Calculated properties

r2SCAN meta-GGA predicts that Yb2BeSi2O7 in P-421m, tetragonal has a number of electrons in occupied 5d states per Yb atom of 0.8, a normalized first moment of the occupied Yb 5d projected density of states about the VBM of -7.81 eV, a number of electrons in occupied 4f states per Yb atom of 13.9, a normalized first moment of the occupied Yb 4f projected density of states about the VBM of -0.08 eV, a number of electrons in occupied 3p states per Si atom of 0.8 and a normalized first moment of the occupied Si 3p projected density of states about the VBM of -9.29 eV. r2SCAN meta-GGA predicts that W2Si in Fddd, orthorhombic has a CIE 1976 lightness of 77, a color coordinate a* of 2, a color parameter b* of 3 and a chroma C* of 4. r2SCAN meta-GGA gives CaSc5Ag6 in Immm, orthorhombic an interband contribution to ε2 at 0.5 eV of 61, an interband contribution to ε2 at 0.75 eV of 20, an interband contribution to ε2 at 1 eV of 11, an interband contribution to ε2 at 1.25 eV of 6.9, an interband contribution to ε2 at 1.5 eV of 7.0 and an interband contribution to ε2 at 2 eV of 6.9. r2SCAN+rVV10 predicts that Zn4(C2O4)(PO4)2·2H2O in P21/c, monoclinic has an elastic modulus c44 of 27.2 GPa, an elastic modulus c55 of 24.3 GPa, an elastic modulus c66 of 40.4 GPa, an elastic modulus c15 of -1.0 GPa, an elastic modulus c25 of 5.3 GPa and an elastic modulus c35 of -15.4 GPa. r2SCAN meta-GGA gives Sr2Ni8P in Amm2, orthorhombic a magnetic moment per atom of 0.21 μB/atom. r2SCAN+rVV10 shifted to the HSE06 gap predicts that CeBiCl6 in C2/m, monoclinic has a long-wavelength index of refraction of 1.77, an electronic part of the relative permittivity (εel) of 3.13, an index of refraction n for 589 nm light of 1.79, a birefringence in the long-wavelength limit of 0.072, a birefringence at a wavelength of 589 nm of 0.076 and a constringence of 47. r2SCAN meta-GGA gives CsK(NO3)2 in C2/c, monoclinic an avg. Bader vol. (Cs) of 35.6 Å^3, an avg. Bader vol. (K) of 20.2 Å^3, an avg. Bader vol. (N) of 6.1 Å^3 and an avg. Bader vol. (O) of 17.2 Å^3. r2SCAN meta-GGA gives Sc3Rh2Si3 in Cmcm a bulk modulus K of 138 GPa.